Calculated properties

r2SCAN+rVV10 run on 4H-SiC(000-1) with one H on each top C atom, after adsorbing 2.0 H per nm², reaction H(g) → H(surface), cell area 0.98 nm² (remark: this method missed its lab check on metals; a rebuilt layer, which a real surface needn't reach; on the hexagonally stacked one of this polytype's two terraces) finished: mean reaction energy (from zero up to this coverage) = -2.01 eV
rev-vdW-DF2//r2SCAN+rVV10 run on initially bare tetragonal SrTiO3(001), TiO2-ended, after adsorbing 9.9 HCl per nm², reaction HCl(g) → HCl(surface, split or whole), 1.21 nm² cell (remark: not checked against measurements; a rebuilt layer, which a real surface needn't reach) finished: mean reaction energy (from zero up to this coverage) = -1.13 eV, mean reaction energy (from 7.4 per nm² up to this coverage) = -0.45 eV
r2SCAN+rVV10 run on Ge(100) slab with I surface coverage of 4.7 atoms per square nanometre, built from the bare p(2×2) surface with buckled dimers, reaction HI(g) → I(surface) + 1/2 H2(g), cell area 1.28 nm² (remark: this method missed its lab check on metals) finished: mean reaction energy (from zero up to this coverage) = -1.60 eV
r2SCAN+rVV10 run on Rh(111) surface carrying 1.3 adsorbed iodine atoms per nm², with no termination before adsorption, reaction I(g) → I(surface), cell area 0.75 nm² (remark: this method missed its lab check; its electronic state is in doubt; r2SCAN+rVV10's magnetism here may be an artefact) finished: mean reaction energy (from zero up to this coverage) = -3.56 eV
rev-vdW-DF2//r2SCAN+rVV10 run on ZrN (100) surface, bare before adsorption, with 1.2 × 10¹⁴ Br atoms/cm² adsorbed, reaction HBr(g) → Br(surface) + 1/2 H2(g), cell area 0.84 nm² (remark: not checked against measurements) finished: mean reaction energy (from zero up to this coverage) = -2.40 eV
r2SCAN+rVV10 run on Br-covered CoSi₂(111), Si-Co-Si trilayer terminated (0.9 Br per nm², starting from the bare surface), reaction 1/2 Br2(g) → Br(surface), cell area 1.10 nm² (remark: not checked against measurements) finished: mean reaction energy (from zero up to this coverage) = -1.89 eV
HSE06//r2SCAN+rVV10 run on Si(100)-(2×1) slab with one H per dimer atom, after 2.5 HF molecules per nm² are adsorbed, reaction HF(g) → HF(surface, split or whole), cell area 1.18 nm² (remark: r2SCAN+rVV10 missed its lab check on metals; a rebuilt layer, which a real surface needn't reach) finished: mean reaction energy (from 1.7 per nm² up to this coverage) = -1.23 eV
r2SCAN+rVV10 run on α-quartz SiO2(10-10) with 7.6 vicinal silanols per nm², after adsorbing 6.1 HCl per nm², reaction HCl(g) → HCl(surface, split or whole), cell area 1.31 nm² (remark: not checked against measurements) finished: mean reaction energy (from zero up to this coverage) = -0.42 eV, mean reaction energy (from 4.6 per nm² up to this coverage) = -0.34 eV
r2SCAN+rVV10 run on NH₂/H-terminated GaN(10-10) (NH₂ on every top Ga, H on every top N) with 4.1 NH₂ nm⁻² exchanged for F, reaction NH2(surface) + HF(g) → F(surface) + NH3(g), cell area 0.99 nm² (remark: not checked against measurements) finished: mean reaction energy (from zero up to this coverage) = -0.87 eV, mean reaction energy (from 2.0 per nm² up to this coverage) = -0.76 eV
HSE06//r2SCAN+rVV10 run on diamond(111), with one H on each top C atom, after adsorbing 1.1 O per nm², reaction 1/2 O2(g) → O(surface), cell area 0.88 nm² (remark: r2SCAN+rVV10 missed its lab check on metals) finished: mean reaction energy (from zero up to this coverage) = -1.54 eV